| Compound | Space group | Functional | Cell volume per atom [Å³/atom] |
|---|---|---|---|
| KSnO2 | P-1 | r²SCAN+rVV10 | 17 |
| Cu2ZnSiTe2Se2 | C2 | r²SCAN | 24 |
| Sn5O2(PO4)2 | P-1 | r²SCAN | 18 |
| Sr2Pd3 | Cmce | r²SCAN | 23 |
| ScPdGe | P-62m | r²SCAN+rVV10 | 17 |
| Pb2SbI | R-3m | r²SCAN+rVV10 | 36 |
| aluminum arsenite | R-3 | rev-vdW-DF2 | 13 |
| kesterite-type Cu2ZnSiTe4 | - | HSE | 27 |
| Ni3RhSi4 | Pm | r²SCAN | 12 |
| KBaNi4P4 | P4/mmm | r²SCAN | 18 |
| RhAsS | P213 | r²SCAN+rVV10 | 16 |
| Pt3Be2Zn | P4/mmm | r²SCAN | 12 |